Simulation summary

Compound & Space group & Functional & Result \\
\hline
BrInO4Sb2 & P4/mmm & MACE-MPA-0 (machine-learned potential) & K_0 70 GPa \\
Ga2LaSc & P4/mmm & r2SCAN+SOC & density of states N(E) averaged over approximately E_F ± 0.2 eV 0.560 states/eV per atom; average Fermi velocity 4.102 10⁵ m/s \\
AuC2Hf4P & P-6m2 & HSE06 & computed band gap 0.00 eV \\
InZr3 & Pm-3n & PET-OMAD-S (machine-learned potential) & K_0 94 GPa \\